We ran MACE-MPA-0 (machine-learned potential) on the (111) surface of Y2Ni6B (Fm-3m) (4.5 Å film) and found that its surface formation energy is 1.3 J/m2.
We ran DFT (r2SCAN) on the (111) surface of Sc2Ni6B (Fm-3m) (13.0 Å film) and found that its electron work function is 4.4 eV.
We ran HSE12s on the GdScGe(100) surface (I4/mmm, No. 139) (6.3 Å film) and found that its calculated band gap Eg is 0.0 eV.
We ran r2SCAN+D3(BJ)-ATM on a Ge-on-Sb substitution (Ge_Sb) in Cs2Ba3Cu2Sb2S10 (P-1, No. 2) (1 in 4) and found that its substitutional energy is 0.6 eV.